First-principles data

At the r2SCAN level, an Au-on-Zr substitution (AuZr) in baddeleyite (zirconium(IV) oxide) (charge +1, atom: O with 3 Zr at 2.07 to 2.14 Å, 2.9 Å from the defect) shows a Bader charge of O (ground state) of -1.29 e and a change in the Bader charge of O (from the perfect crystal) of 0.07 e.